First-principles data

## Sc5O2 (space group P-1), V substituting for Sc (site 3 of 3), 1 in 20
PBEsol results
DOS within ~0.4 eV of E_F: 0.995 states/eV per atom

## A15 Fe (space group Pm-3n)
r2SCAN results
lattice parameter along the a axis: 4.578 Å

## monoclinic ordered Sc2Te2.5Se0.5 (space group C2)
SCAN results
remark: doubtful: it includes the strain energy of another functional's geometry
formation energy per atom: -1.42 eV per atom

## Sr2NbSbO7 (space group Cm)
r2SCAN results
mean atomic volume: 14.0 Å^3/atom